La on Hf's site next to interstitial H in HfSiO4 (space group I41/amd) (charge +2, spin 1, about C1 symmetry, nucleus: O with 1 Si at 1.66 Å and 2 Hf at 2.20 to 2.31 Å, 7.76 Å from the atom with the most spin) was studied in r2SCAN on HSE06 geometries (remark: the defect's images may have set the spin's place; in a test radical the isotropic part was over 25% off the all-electron value), where its isotropic ¹⁷O HFCC equals -36.4 MHz and its axial component of the ¹⁷O hyperfine tensor, (A∥ − A_iso)/2 equals -30.8 MHz.

Within ωB97M-V/C-PCM//B3LYP-D4, the Si(SiH3)3–Cl + HF reaction in water (Si–Cl cleavage, cluster model of Si following a halogen etch) (6 additional explicit H₂O, etchant at 1 mol L⁻¹, associative reaction path) (remark: this method missed its lab check; no saddle was found, so a constrained structure stands in for it) is found to have an activation free energy from the separated reactants to the first transition state (Si–F bond formation) at 25 °C of 37.6 kJ mol⁻¹ and a Gibbs energy at 25 °C of the second transition state, where the silicon–chlorine bond breaks, referenced to infinitely separated reactants of 10.6 kJ mol⁻¹.

The reaction Si-O + NH3 → Si-NH2 + H-O of one molecule with one Si-O bond in Y2Si2O7 (amorphous) (attack at Si with 4 O nearest neighbors, breaking a typical 1.64 Å bond to O, which has 1 Si and 2 Y neighbors and bond angles of 121° and 128° with that bond) was studied in r2SCAN on r2SCAN+rVV10 geometries (remark: not checked against measurements; a learned potential made the glass; other bonds change too; the search is unsure in glasses with a metal), where its energy of the pre-reaction complex relative to the gas-phase molecule and the bare glass equals 0.36 eV.

MoI4* + Si* → MoI3* + SiI* on Si-terminated Mo3Si(110) with a Si precoverage of 8.9 per nm² (1.35 nm² surface supercell) was studied in rev-vdW-DF2, where its Mo–I distance in the transition state, breaking bond equals 3.49 angstrom, its I-Si separation at the saddle point for the nascent bond equals 2.77 angstrom, its TS imaginary mode frequency with a frozen slab (absolute value) equals 50 cm-1, its net QTAIM charge on the adsorbate in the transition state equals -0.40 e and its ZPVE correction to the forward barrier height equals -0.01 eV.

A substitutional nitrogen impurity at the oxygen site next to a substitutional germanium impurity at the lanthanum site (N_O–Ge_La) in hexagonal La2O3 (ground-state structure at each charge state q) was studied in DFT (r2SCAN) (remark: the supercell may bias an open shell's anisotropy; not checked against measurements), where its strain derivative of the defect formation energy, dE_f/dε, for biaxial tension in the (001) plane, q = +3, EF at the VBM equals 158 meV/%, its dE_f/dε for uniaxial stress ∥ [100] (ε > 0 in tension, q = +3, EF = E_VBM, min. over orientations) equals -45 meV/% and its strain coefficient of the formation energy (tension positive) for uniaxial loading along [100] with free lateral relaxation, most positive over orientations, charge +3, Fermi level at EV equals 88 meV/%.

Within HSE06 on r2SCAN geometries, an O atom (neighbours In at 2.10 Å (which has 4 O), Zn at 2.13 Å (5 O), In at 2.27 Å (6 O), In at 2.29 Å (4 O); 3.31 Å from the defect) at an O vacancy with one H 3.5 Å away (charge 0; as H on metal; the missing O was bonded to 2 In, 1 Ga and 1 Zn; the metals nearest to the vacant site are Zn at 1.9 Å, In at 1.9 Å, Zn at 2.7 Å, In at 2.7 Å and In at 3.5 Å) in amorphous InGaZnO_x (In/Ga/Zn molar ratio 4/1/1) (remark: a learned potential made the glass; it may ionize in a larger cell; this form is never the stable one in HSE06) is found to have a s-channel spin population in the atom's projector augmented-wave sphere of 0.008 electrons and a p-projected spin density integrated over the atomic PAW sphere of 0.049 electrons.

Within ωB97X-D3(BJ), the reactant complex of the gas-phase oxidative addition WCp2 + HF → WHCp2F (on the triplet surface) is found to have a d(F–H) for the bond broken by the reaction of 0.95 angstrom, a F-H MBO (bond broken on reaction) of 0.87, a r(W–F) for the bond made in the reaction of 3.44 angstrom, a W-F Mayer bond order (bond formed by the reaction) of 0.03, a r(W–H) for the bond made in the reaction of 2.50 angstrom and a W-H Mayer bond order (bond formed by the reaction) of 0.10.

The etch step (*N)2(*NH)Si(NH2) + HF(g) + HF(g) → (*N)2(*NH)SiF + HF(g) + NH3(g) (HF replacing NH2, with a second HF as the proton's relay) on β-Si3N4(0001) surface with 6.0 NH2 and 6.0 NH groups per nm² (surface unit cell of 1.50 nm²) was studied in ωB97M-V//r2SCAN+rVV10 (remark: r2SCAN+rVV10 missed its lab check on barriers; a higher saddle may lie on the way; the saddle covers only a later part of the step), where its ΔE‡ relative to the adsorbed state equals 1.12 eV.

Within ωB97M-V//ωB97X-D3(BJ), TaI5 + GeH4 → TaHI4 + GeH3I (gas-phase ligand exchange) (remark: not checked against measurements) is found to have an enthalpy of activation at 298 K (singlet pathway, from separated reactants) of 69.9 kJ mol⁻¹.

Within r2SCAN ΔSCF on r2SCAN+rVV10 geometries, a Hf atom (bonded to 4 I, and to 2 O of the surface) of intact adsorbed HfI4 on OH-terminated m-ZrO2(-111) (4.5 bridging OH nm⁻²) (coverage = 0.75/nm2) (remark: not checked against measurements; a bond of the surface opens; less sure for a transition metal in a compound) is found to have a ΔEB(Hf 4f7/2) relative to Hf bound to 4 I in HfI4(g) of -1.97 eV, an initial-state Hf 4f7/2 chemical shift referenced to Hf bonded to 4 I atoms in the free HfI4 molecule of -1.14 eV and a final-state contribution to the Hf 4f7/2 core-level shift relative to Hf bonded to 4 I in gas-phase HfI4 of -0.83 eV.

the gas-phase reaction between AlH(CH3)2 and atomic F yielding AlH(CH2)(CH3) and HF by abstraction was studied in transition-state theory with Eckart tunneling on r2SCAN-D4//ωB97X-D3(BJ) (remark: in ωB97M-V at 300 °C it's limited by collisions, so only an upper bound; overstated, as the saddle lies below the reactants; the pair may be trapped as a complex), where its log₁₀ of the second-order rate constant (cm³ molecule⁻¹ s⁻¹) in the infinite-pressure limit at 100 °C equals -9.2, its log₁₀ of the second-order rate constant (cm³ molecule⁻¹ s⁻¹) in the infinite-pressure limit at 200 °C equals -9.2, its log₁₀ of the second-order rate constant (cm³ molecule⁻¹ s⁻¹) in the infinite-pressure limit at 300 °C equals -9.1 and its log₁₀ of the second-order rate constant (cm³ molecule⁻¹ s⁻¹) in the infinite-pressure limit at 400 °C equals -9.1.

An O atom (bonded to 3 Ga; 3.73 Å from the defect) at interstitial H (charge -1; as a hydroxyl; nearest metals Ga at 2.3 Å, Ga at 2.5 Å, Ga at 2.6 Å, Zn at 2.7 Å and Ga at 2.9 Å) in amorphous ternary oxide containing gallium and zinc in a mole ratio of 5 to 1 was studied in DFT (r2SCAN) (remark: such values missed their lab check; a learned potential made the glass; metals trap two of the electrons), where its oxygen-17 quadrupolar coupling C_Q equals 5.52 MHz and its electric-field-gradient (EFG) asymmetry η equals 0.38.

A nitrogen vacancy next to a substitutional carbon impurity at the nitrogen site (V_N–C_N) in c-BN (Cs geometry, charge q = 0) was studied in RPBE at r2SCAN's lattice, where its mean separation of the defect's carbon atom from 3 neighbouring boron atoms equals 1.539 angstrom.

gaseous CuO (name: copper monoxide) was studied in CCSD(T)//ωB97X-D3(BJ), where its adiabatic electron affinity equals 1.81 eV.

A substitutional nickel impurity at the aluminum site (Ni_Al) in 2H-AlN (charge -1, spin 1, about Cs symmetry, nucleus: Al with 4 N at 1.84 to 1.91 Å, 3.09 Å from the atom with the most spin, mean of 2 alike) was studied in hybrid DFT (HSE06) (remark: the isotropic part lacks core polarization), where its isotropic hyperfine parameter a for ²⁷Al equals 5.32 MHz and its ²⁷Al dipolar hyperfine coupling b (A∥ = a_iso + 2b) equals 0.70 MHz.

W on Si's site in 3C-SiC (space group F-43m) (charge +1, 1 unpaired electron, no free-carrier scattering) was studied in r2SCAN + T-matrix and Boltzmann transport (remark: this method missed its lab check on dopants that give free carriers; the defect's scattering is probably a little low; leaves out scattering by the defect's spin or reorientation; the force constants are rough), where its lattice thermal conductivity at 300 K for a defect concentration of 1 × 10¹⁷ cm⁻³ equals 497 W/(m K), its κph (T = 300 K, n_def = 1 × 10¹⁸ cm⁻³) equals 454 W/(m K), its kL (300 K, defect conc. 1e19 cm⁻³) equals 333 W/(m K) and its lattice thermal conductivity (LTC) with 1 × 10^20 defects/cm^3 at T = 300 K equals 149 W/(m K).

Within optB88-vdW//rev-vdW-DF2, the reaction AlH2(N(CH3)2)* → AlH2* + N(CH3)2* on Al-terminated NiAl(100) (remark: the same calculation in rev-vdW-DF2 missed its lab check) is found to have an energy barrier for the surface reaction from the adsorbed initial state of 0.88 eV and a transition-state level on the energy profile, with the gas-phase reactant as zero of -2.19 eV.

Within DFT-PBEsol, the band of the antisymmetric In-C stretch of CH3 bonded to In (one mode per cell) at the reacting site after the step Hf-O-H* + InMe3 → Hf-O-InMe2* + CH4 (earlier: HfCl4 binds at O-H and loses Cl as HCl, then H2O replaces the grafted group's Cl with OH, releasing HCl (three times)) on SiO2(101) (α-cristobalite, 4.9 single silanols/nm²) (1.6 nm² supercell) (remark: not checked against measurements; noisy force constants; the product may have lower forms; rough, from few k-points) is found to have a per-cell infrared absorption intensity summed over x and y in the surface plane of 18 km/mol.

Within r2SCAN+rVV10, the reaction Si-H* + GeBr4 → Si-GeBr3* + HBr (ligand exchange on a hydrogen-ended surface) on H-terminated Si(100)-(2×1) with one H per dimer atom (1.18 nm² surface cell) (remark: its k-points omit Γ, so the gap may be too wide) is found to have a lowest unoccupied energy level of the product slab with respect to vacuum, without any gaseous by-product of -4.17 eV.

Within hybrid DFT (HSE06), a substitutional zinc impurity at the indium site next to a substitutional magnesium impurity at the indium site (Zn_In–Mg_In) in bixbyite In2O3 (charge -1, spin 1/2, on the In site with 6 O at a mean 2.18 Å and the In site with 6 O at a mean 2.19 Å, about C1 symmetry, nucleus: In with 6 O at 2.13 to 2.25 Å, 4.8 Å from the atom with the most spin) (remark: this charge is never the stable one) is found to have a net unpaired spin inside the atomic Voronoi polyhedron of 0.000 electrons, a net s-electron spin within the atom's projector augmented-wave sphere of -0.001 electrons and a d contribution to the site's PAW-sphere spin magnetisation of 0.001 electrons.

Within DFT (r2SCAN), an oxygen vacancy next to a substitutional silicon impurity at the yttrium site (V_O–Si_Y) in C-type Y2O3 (defect charge +1, Y site with CN = 6, host d(Y–O) = 2.25–2.33 Å) (remark: such values missed their lab check) is found to have an initial-state shift in O 1s core-electron binding energy (ΔCEBE) from its perfect-crystal value, for a single atom 2.3 Å from the defect center of 0.89 eV, an initial-state shift in O 1s core-electron binding energy (ΔCEBE) from its perfect-crystal value, for a single atom 2.5 Å from the defect center of 0.88 eV, an initial-state shift in O 1s core-electron binding energy (ΔCEBE) from its perfect-crystal value, for a single atom 2.6 Å from the defect center of 0.78 eV, a ΔEB(O 1s) relative to the perfect crystal (initial state, mean of 2 atoms 2.8 Å from the defect centre) of -0.24 eV, an O 1s binding energy shift from the defect-free crystal in the initial-state approximation, for one atom 3.4 Å from the defect centre (lower value of 2 site types at this distance) of 0.34 eV and an initial-state O 1s core-level binding energy shift relative to the pristine crystal for an atom 3.4 Å from the defect center (higher value of 2 inequivalent site types at that distance) of 0.44 eV.

A substitutional platinum impurity at the tantalum site (Pt_Ta) in tetragonal TiTaN2 (space group I4_1/amd) (atomically ordered alloy) was studied in RPBE on r2SCAN geometries (remark: not checked against measurements), where its defect formation energy of dissolved Pt, chemical potentials fixed by bulk Pt and bulk Ta equals 4.19 eV.

Within DFT (r2SCAN), an O atom (bonded to 4 In; 2.65 Å from the defect) at an O vacancy (charge 0; the missing O was bonded to 2 In and 2 Zn; nearest metals Zn at 1.5 Å, In at 1.9 Å, In at 2.3 Å, Zn at 2.3 Å and Zn at 3.5 Å) in amorphous InGaZnO_x (In/Ga/Zn molar ratio 3/1/1) (remark: not checked against measurements; a learned potential made the glass; it may ionize in a larger cell; with the core hole its sign may differ) is found to have an O 1s XPS binding energy shift (initial-state approximation) referenced to the mean of all O sites in the defect-free film of 0.30 eV and an O 1s BE shift (initial state only, same atom, defective minus pristine) of 0.19 eV.

A substitutional lead impurity at the aluminum site (Pb_Al) in alpha-Al2O3 (space group R-3c) (spin magnetic moments of 0 and 1 μB in charge states +1 and 0, respectively) was studied in DD-r2SCAN (remark: such barriers missed their lab check, and real ones can be far lower), where its height of the crossing point above the initial-state minimum in the configuration coordinate diagram, electron capture at q = +1 equals 1.50 eV, its Marcus electron-capture barrier, q = +1 equals 1.63 eV and its activation barrier for capture of a hole at charge 0, Marcus model equals 1.95 eV.

Within r2SCAN on r2SCAN+rVV10 geometries, a surface O atom (bonded to H and 2 Mo; donating an H bond to O; 0.5 Å above the adsorbate-free surface's top heavy atom) beside reacted 2,2,6,6-tetramethyl-3,5-heptanedione (enol) (split into C11H19O2 (on Mo) and H (on O)) on Mo(110), with half a layer of O in threefold hollows (2×1) (coverage 0.55 per nm²) (remark: other products may be lower) is found to have a ground-state QTAIM charge of O of -1.23 e and a Bader atomic charge q(O) in the core-hole final state, hole charge counted of -0.84 e.

near-interface V_O, SiO2 on the polar faces of Al0.25Ga0.75N (4.4 Å into the amorphous SiO2 from interface 1, the metal face, (0001), of Al0.25Ga0.75N against SiO2, at a site bonded to 2 Si, Fermi level at the VBM of Al0.25Ga0.75N, against O2 molecules) was studied in DFT (r2SCAN) (remark: one site in one model; includes a wider rearrangement of the stack; not converged with the cell's size; not checked against measurements), where its formation energy, charge state +2 equals 1.12 eV and its formation energy, charge state +1 equals 2.92 eV.

Within DFT (r2SCAN), a substitutional titanium impurity at the hafnium site next to a substitutional indium impurity at the hafnium site (Ti_Hf–In_Hf) in monoclinic HfO2 (space group P2_1/c) (defect charge of -1) is found to have a Bader effective charge of an individual Hf atom at a distance of 4.3 Å from the defect center of 2.64 e.

the aqueous conversion of [Ga(CH2N5)(CH3N5)(OH)2(H2O)] (trigonal bipyramidal, singlet, ligand bound by 2 ring N, protonated at ring N) to [Ga(CH2N5)(CH3N5)(OH)2] (tetrahedral, singlet, ligand bound by 2 ring N, protonated at ring N) (balanced by liquid water; ligand, in any protonation state: 5-aminotetrazolate) was studied in ωB97M-V/SMD//B3LYP-D4 with 12 explicit outer waters and a learned potential's vibrations (remark: not checked against measurements; unsure by about 10 kJ/mol), where its ΔG°(25 °C) equals 23.0 kJ mol⁻¹.

Within DFT (r2SCAN), a Ga atom (bonded to 4 O; 3.54 Å from the defect) at an O vacancy (charge +2; the missing O was bonded to 1 In, 2 Ga and 1 Zn; nearest metals In at 2.2 Å, Ga at 2.3 Å, Ga at 2.3 Å, Zn at 2.4 Å and Ga at 3.2 Å) in amorphous InGaZnO_x (In/Ga/Zn molar ratio 1/2/1) (remark: not checked against measurements; a learned potential made the glass; includes a lasting rearrangement of the glass; without the cell's charged background, about 0.2 eV higher per unit of positive charge; with the core hole its sign may differ) is found to have a Ga 1s XPS binding energy shift (initial-state approximation) referenced to the mean of all Ga sites in the defect-free film of -0.30 eV and a Ga 1s BE shift (initial state only, same atom, defective minus pristine) of -0.14 eV.

The reaction La-O + NH3 → La-NH2 + H-O of one molecule with one La-O bond in amorphous La2Si2O7 (at one 2.64 Å bond picked as typical, with the attacked La bonded to 8 O, and the leaving O to 1 Si and 3 La at angles of 94°, 98° and 113° to the bond) was studied in transition-state theory on r2SCAN+rVV10 (remark: not checked against measurements; a learned potential made the glass; other bonds change too; the search is unsure in glasses with a metal; the attacked bond doesn't fully break; a higher saddle may lie on the way; no tunnelling or back reaction), where its log10 rate coefficient (s⁻¹, molecule already at the bond, 400 °C) equals 1.6, its log10(r/s⁻¹) for the per-bond rate r at 400 °C and an equilibrium gas pressure of 1 bar equals -8.5, its log10 rate coefficient (s⁻¹, molecule already at the bond, 900 °C) equals 6.5 and its log10(r/s⁻¹) for the per-bond rate r at 900 °C and an equilibrium gas pressure of 1 bar equals -2.8.

The ligand transfer F* + SiCl4 → Cl* + SiFCl3, which hands Cl to the added Ga atom (originally bonded to 6 F) on GaF3(01-12) surface with one added formula unit of GaF3 (surface unit cell of 2.01 nm²) was studied in HSE06-D3(BJ)//r2SCAN+rVV10 (remark: r2SCAN+rVV10 missed its lab check on barriers; includes a rearrangement after desorption; the barrier may be largely the molecule's release from another site), where its largest cumulative energy rise from any state to a later one on the reaction and desorption pathway equals 0.73 eV.

Within rev-vdW-DF2, the dissociation of adsorbed HI into adsorbed H and I on Rh(111) with 3.0 preadsorbed CH2CHCH2 per nm² (1.01 nm² surface supercell) (remark: not checked against measurements; an adsorbed state may be short-lived) is found to have a reaction energy for separately adsorbed reactants and products of -2.03 eV.